At the r²SCAN level, an O atom (bonded to 3 Ga at 1.86 to 2.00 Å) in amorphous form of InGaZnO<sub>4</sub> (defect-free, quenched sample 4) (remark: such values missed their lab check; a learned potential made the glass) shows a ¹⁷O C_Q of 3.57 MHz and a quadrupolar asymmetry parameter η<sub>Q</sub> of 0.19.

According to PBE0-D3(BJ) on r2SCAN+rVV10 geometries, the reaction Si-O + HF → Si-F + H-O of one molecule with one Si-O bond in amorphous Si<sub>2</sub>N<sub>2</sub>O network (at one 1.64 Å bond picked as typical, with the attacked Si bonded to 1 O and 3 N, and the leaving O to 2 Si at an angle of 122° to the bond) (remark: barely checked against measurements; a learned potential made the glass; other bonds change too; probably about 0.2 eV too low, to judge by coupled cluster on molecules; the highest of 2 saddles; the attacked bond doesn't fully break; a higher saddle may lie on the way) has an energy of the transition state with respect to the separated reactants (free molecule and glass) of 1.71 eV and an E<sub>a</sub> (from the molecule's lowest state next to the bond) of 1.62 eV.

According to HISS, the point defect Au<sub>Si</sub> in alpha-quartz SiO<sub>2</sub> (space group P3<sub>2</sub>21, #154) (net spin 1 μB at charge -2 and 0 μB at charge -3, in a metastable form at charge -2) (remark: an unsure charge correction) has a configuration coordinate displacement ΔQ for the -2/-3 transition of 15.69 amu^½ Å and a maximum displacement of any atom between the q = -2 and q = -3 geometries of 1.28 Å.

According to r²SCAN, the fcc Cu Σ13 (431)[-111] symmetric tilt GB with O at the boundary (substituting for Cu, 1.02 solute atoms per nm²) has a minimum O-Cu internuclear distance of 1.97 Å, a Bader charge q<sub>B</sub> of the O impurity of -1.10 e and a dilation normal to the GB plane relative to the clean GB of -0.05 Å.